Simulation summary

Ru4Ti4Cu6LaO24 in Pmm2
functional: r2SCAN meta-GGA
theoretical Eg: 0.00 eV

Os3Nd2SrSi9 in Fmm2
functional: r2SCAN meta-GGA
mass density: 7.34 g/cm3
energy relative to competing phases: 52 meV per atom
electronic density of states at the Fermi level N(EF): 0.36 per eV per atom

Pd4Li2GeSi in P4/mmm
functional: r2SCAN+rVV10
mass density: 8.52 g/cm3
energy relative to competing phases: -1 meV per atom
cohesive energy of the solid: 4.36 eV atom⁻¹
electronic density of states at the Fermi level N(EF): 0.42 per eV per atom

Zn2GeSiAs4 in I-4
functional: r2SCAN+rVV10
mass density: 5.07 g/cm3
energy relative to competing phases: 0 meV per atom
cohesive energy of the solid: 3.30 eV atom⁻¹

Nb6O in C2/m, (11-1) surface plane
functional: r2SCAN meta-GGA
surface energy: 2.44 J/m²

B2SO6 in Ibam
functional: r2SCAN+rVV10
compression modulus: 86 GPa

aluminum diboride (AlB2) in P6/mmm
functional: r2SCAN meta-GGA
E_f: -0.04 eV atom⁻¹
measured: formation enthalpy -67 kJ/mol (hexagonal)

K3Gd3O5NH in C2/m
functional: r2SCAN meta-GGA
mass density: 5.53 g/cm3
energy relative to competing phases: 30 meV per atom
cohesive energy of the solid: 5.18 eV atom⁻¹

Zr32O9N27 in R-3m
functional: r2SCAN meta-GGA
mass density: 6.88 g/cm3
energy relative to competing phases: 73 meV per atom
electronic density of states at the Fermi level N(EF): 0.16 per eV per atom

hafnium germanate (HfGeO4) in I4_1/a
functional: r2SCAN meta-GGA
mass density: 8.44 g/cm3
energy relative to competing phases: -18 meV per atom
cohesive energy of the solid: 6.43 eV atom⁻¹

CsMg4Sb2O6F7 in P312
functional: HSE06 hybrid DFT
theoretical Eg: 4.98 eV

TaAg3Te4 in Pm, (110) surface plane
functional: r2SCAN meta-GGA
remark: perhaps lowered by a distortion
surface energy: 0.10 J/m²

BiMgAsBr2 in R3m
functional: HSE06+D3
theoretical smallest valence-to-conduction band separation at the same k-point: 1.76 eV
theoretical E_gap with SO coupling: 1.24 eV
mass density: 5.59 g/cm3
energy relative to competing phases: 99 meV per atom

Mn23B2C4 in Imm2, (100) surface plane
functional: r2SCAN meta-GGA
surface energy: 1.81 J/m²

MnSiAs2O6 in P21/c, neutral O vacancy
functional: r2SCAN+U
vacancy-induced change in total magnetic moment: 0.00 Bohr magnetons

Zn6IrRu in P-3m1
functional: r2SCAN meta-GGA
compression modulus: 157 GPa

silver metaborate (AgBO2) in Cc
functional: r2SCANh
volume per atom: 14.5 Å³/atom

AlSmCaSiO6 in R3
functional: r2SCAN meta-GGA
E_f: -3.38 eV atom⁻¹

ScSbO4 in I4_1md
functional: r2SCAN+rVV10
conduction-band effective mass: 0.38 m_e

SnSr4Si3N8 in P1
functional: r2SCAN meta-GGA
E_f: -1.11 eV atom⁻¹

NbTa5Cs6BrF35 in P1
functional: r2SCAN+rVV10
hole polaron level above the VBM: 3.20 eV
STH binding energy: 1.63 eV

Hf3Si3As2Te in C2/m, (001) surface, slab: large
functional: RPBE
H adsorption energy (RPBE): -0.13 eV
OH adsorption energy using the revised PBE functional of Hammer, Hansen and Nørskov: 0.40 eV
E_ads(H) − E_ads(OH) (RPBE): -0.53 eV

Sr4Cu2ScInO6Se2 in P21/m
functional: HSE06 hybrid DFT
theoretical Eg: 2.49 eV

PtTeO3 in Pnma
functional: HSE06+D3
theoretical smallest valence-to-conduction band separation at the same k-point: 2.50 eV
mass density: 8.95 g/cm3